compound  system  functional  remark  log10 of the reverse rate per second (at 125 °C)  log10 of the reverse rate per second (at 400 °C)
SiO2/Si(001) interface (model 3)  Si dangling bond (backed by three Si, a centre of the Pb family) near the interface, 0.9 Å into the Si from interface 1, total charge +1, reaction: Si-F → bare Si + F in a nearby bond  HISS + transition-state theory with a kT/h prefactor  one path at one site in one model; more than one step, with one saddle converged; not checked against measurements  -11.5  -1.3